Calculated properties

| compound | symmetry | theory | volume [Å³/atom] |
|---|---|---|---|
| MgCd4HgSeS5 | Cm, monoclinic | r2SCAN | 25.7 |
| NbCrGe | P-62m, hexagonal | PET-OMat-S (machine-learned potential) | 14.9 |